tetragonal SnIn₃Te₄ (space group I4/mmm, #139) by r2SCAN+rVV10 -> formation energy from the elements -0.4 eV/atom
O3-VNaS₂ (space group R3̄m, #166) by r²SCAN -> number of 3d electrons per vanadium atom in filled states 3.6, band center ε_3d − EF of occupied V states -2.05 eV, number of 3p electrons per sulfur atom in filled states 4.9, band center ε_3p − EF of occupied S states -3.30 eV
RbBe2AlF8 (space group R-3m) by r2SCAN shifted to the HSE06 gap -> refractive index in the long-wavelength limit 1.33, ε∞ 1.77, n at 589 nm 1.33, Δn (long-wavelength limit) 0.001, Δn(589 nm) 0.001, V-number 130
Nb12Ga3Ge (space group Pmmm) by r²SCAN -> real dielectric function ε1(633 nm) 0.91, dielectric loss factor ε″ at 633 nm wavelength 28
tetragonal Co₃ZrHf₂ (space group P4/mmm, #123) by r²SCAN -> net magnetization 0.5 μB per atom
cubic SnCo₄Hf (space group F4̄3m, #216) by r²SCAN -> mean Hf Bader volume 13.2 Å³, mean Co Bader volume 12.7 Å³, mean Sn Bader volume 18.5 Å³
tetragonal Zn₂Ru₂Cr (space group I4/mmm, #139) by r²SCAN (remark: metallic, and in good metals electrons carry most of the heat) -> K/G 2.30, longitudinal wave velocity 5.19 km/s, transverse sound velocity 2.72 km/s, mean acoustic wave velocity 3.04 km/s, Debye temperature (ΘD) 383 K, lower limit of lattice thermal conductivity 1.1 W/mK
tetragonal AlZn₂Rh (space group I4̄m2, #119) by r²SCAN -> mean Rh Bader volume 20.8 Å³, mean Zn Bader volume 13.0 Å³, mean Al Bader volume 7.8 Å³